reaction of adsorbed HF with adsorbed O to form adsorbed OH and adsorbed F on iridium (111) by rev-vdW-DF2 => F-H bond length in the transition state (breaking bond) 1.05 Å, H-O bond length in the transition state (forming bond) 1.40 Å, magnitude of the imaginary vibrational wavenumber at the saddle point, slab kept rigid 206 cm^-1, q_Bader(ads) at the TS -0.87 e, ZPE correction to Ea,fwd 0.00 eV
HF(ads) → F(ads) + H(ads) on Ru(0001) with 9.8 F atoms per nm² preadsorbed, surface cell area 1.02 nm² by rev-vdW-DF2 (remark: the barrier may be too high, as the path starts above the reactants' lowest state; the layer rearranges into a higher form than its reference, and a lower one may exist) => F-H bond length in the transition state (breaking bond) 1.38 Å, magnitude of the imaginary vibrational wavenumber at the saddle point, slab kept rigid 795 cm^-1, q_Bader(ads) at the TS -0.35 e, ZPE correction to Ea,fwd -0.15 eV
reaction of adsorbed HF with adsorbed O to form adsorbed OH and adsorbed F on molybdenum (321) by rev-vdW-DF2 => F-H bond length in the transition state (breaking bond) 1.10 Å, H-O bond length in the transition state (forming bond) 1.30 Å, magnitude of the imaginary vibrational wavenumber at the saddle point, slab kept rigid 184 cm^-1, q_Bader(ads) at the TS -1.26 e, ZPE correction to Ea,fwd -0.02 eV